DFT results

crystal  symmetry  case  theory  remark  surface formation energy [J m⁻²]
ordered Mg0.25Zn0.75Se0.75Te0.25(11-20)  P3m1, trigonal  6.2 Å film  r2SCAN  -  0.37
PdNi4(110)  I4/m, tetragonal  4.0 Å film  HSE03  doubtful: it includes the strain energy of another functional's geometry  1.72
manganese(111)  Pm-3n, cubic  5.4 Å film  PBEsol  doubtful  3.26
Ti6CoCu  I4/mmm  (100) surface, 6.3 Å film  EAM (force field)  -  1.49
Nb4AlB(101)  P4/mcc, tetragonal  5.8 Å film  PBEsol  -  2.73
HfV2Ga4(101)  I4/mmm, tetragonal  16.0 Å film  PBEsol  -  1.73
CoRhF6(11-20)  R-3, rhombohedral  5.0 Å film  CHGNet 0.3.0 (machine-learned potential)  -  0.50
Au2Cu13(010)  P-1, triclinic  10.8 Å film  PET-OMAD-S (machine-learned potential)  -  1.72
TaPt4  I4/m  (001) surface, 11.7 Å film  EAM (force field)  -  1.99
ZrTi2V2N5(110)  I4/mmm, tetragonal  8.5 Å film  r2SCAN+rVV10  -  1.51
ScAuZnIn(110)  F-43m, cubic  11.7 Å film  HSE06  doubtful: it includes the strain energy of another functional's geometry  0.91
Pt4Ni5  C2/m  (110) surface, 6.7 Å film  SevenNet-l3i5 (machine-learned potential)  -  2.18